Computed values

crystal, space group, system, experiment, theory, remark, result
Sc5In2N7, No. 12, -0.75% biaxial strain in the (001) plane, -, r²SCAN, -, unit-cell parameter a 13.95 Å; lattice constant b 3.207 Å; cell length c 7.874 Å; ρ 5.603 g/cm3; average nearest-neighbour interatomic distance 2.240 Å; minimum first-shell distance around N 2.223 Å
Co3Ni4Cu3, No. 156, -2% biaxial strain in the (0001) plane, -, EAM (force field), -, cell volume per atom 11.0 Å³ per atom
rocksalt vanadium nitride, -, -, formation enthalpy = -217.3 kJ/mol (B1), vdW-DF, doubtful: it includes the strain energy of another functional's geometry, formation energy from the elements -1.16 eV/atom
matlockite-type BaFCl, -, "+1% uniaxial strain along [110], other dimensions held", -, AM05, -, electron effective mass m* 0.56 mₑ